Calculated properties

Compound; Symmetry; Case; Theory; Remark; Surface energy [J/m2]
Tl3AgO2F4; P21/m; (10-2) surface; r²SCAN+rVV10; -; 0.51
LaIrSi2 (111); Cmcm; -; r2SCAN meta-GGA; -; 1.37
SrPdAs (10-12); P63/mmc; -; r2SCAN meta-GGA; -; 0.80
HfTa (110); Pm-3m; -; GGA-PBE; -; 1.77
Lu2MgOs; Fm-3m; (100) surface, another cut; r²SCAN+rVV10; -; 1.61
TlHf2ZrS6; P-62m; (0001) surface, another cut; r2SCAN meta-GGA; -; 0.14
RbIr2B2; I4/mmm; (001) surface; r2SCAN meta-GGA; -; 0.40
Cr2N (21-31); P-31m; -; r2SCAN meta-GGA; -; 1.93
CaCo2Al4Si3; P-3m1; (01-12) surface, no spin; r2SCAN meta-GGA; -; 1.18
TlZrTe2 (01-18); R3m; -; r²SCAN+rVV10; -; 0.45
ScPS (100); Pnma; -; r2SCAN meta-GGA; -; 0.37
LaB2N3 (10-12); P63/mcm; -; r²SCAN+rVV10; -; 1.79
Nd4O4Se3; Amm2; (013) surface; r2SCAN meta-GGA; -; 0.83
K2BaPo2 (01-11); P-3m1; -; r²SCAN+rVV10; -; 0.26
CsRh2BiSb (001); I4mm; another cut; GGA-PBE; -; 0.27
calcite LuBO3 (11-26); -; -; r²SCAN+rVV10; -; 1.27
Ba3Ir4Sb4 (110); I-43m; another cut; r²SCAN+rVV10; -; 0.76
ThNiSi; I41md; (110) surface, no spin; r²SCAN+rVV10; -; 1.83
Ba2CuO2Cl (0001); R-3m; -; r²SCAN+rVV10; -; 0.59
CdI2-type MgI2 (01-13); -; -; r²SCAN+rVV10; -; 0.20
monoclinic ThC2 (111); -; -; r²SCAN+rVV10; -; 1.34
Zr5Te4; I4/m; (210) surface; r²SCAN+rVV10; -; 0.84
C15 TaV2 (100); Fd-3m; -; r2SCAN meta-GGA; -; 3.02
CaAu (001); Pnma; -; GGA-PBE; -; 0.64
RbLi2Sb (111); Fm-3m; another cut; r²SCAN+rVV10; may be polar; 0.44
Ra3SbO (100); Pm-3m; -; r²SCAN+rVV10; -; 0.32
ScCu3; I4/mmm; (001) surface; r2SCAN meta-GGA; -; 1.65
LiSrPd4 (010); Cmmm; another cut; DFT-LDA; -; 1.35
CuKrBr; P4/nmm; (101) surface; r²SCAN+D4; -; 0.14
ThTe2 (21-30); P63/m; -; r²SCAN+rVV10; -; 0.47
Rb2Pt3Tl4Pb (0001); P6/mmm; -; r2SCAN meta-GGA; -; 0.03
La2Th4Tc9Os3; R-3m; (0001) surface; GGA-PBE; -; 1.29